{"compound": "ZrFeSi3", "space_group": "Cmmm, no. 65", "method": "DFT-PBE", "compression modulus [GPa]": 147}
{"compound": "Ta4CoNi", "space_group": "I422", "method": "DFT (r2SCAN)", "compression modulus [GPa]": 235}
{"compound": "K2MgBr4", "space_group": "Cmmm", "method": "r2SCAN+rVV10", "compression modulus [GPa]": 15}
{"compound": "LaAuSb2", "space_group": "P4/nmm", "method": "DFT (r2SCAN)", "compression modulus [GPa]": 69}